compound & symmetry & functional & calculated E$_g$ [eV] \\
\hline
Ni11CuB12 & Cm & DFT (r2SCAN) & 0.00 \\
Sc$_2$CrO$_6$ & I-42m & hybrid DFT (HSE06) & 3.34 \\